First-principles data

## HfZrC2 [R-3m]
LDA results
density of states within about 0.2 eV of the Fermi energy: 0.150 states/eV per atom
mean magnitude of the group velocity on the Fermi surface: 5.909 10⁵ m/s